Simulation summary

Crystal & Space group & System & Functional & Average As 3d5/2 binding energy in the initial-state approximation [eV] & Site-to-site spread (max − min) of As 3d5/2 binding energies in the initial-state approximation [eV] \\
\hline
CaYCuAs2 & R3m & element: As & r2SCAN, initial state alone & 40.00 & 1.57 \\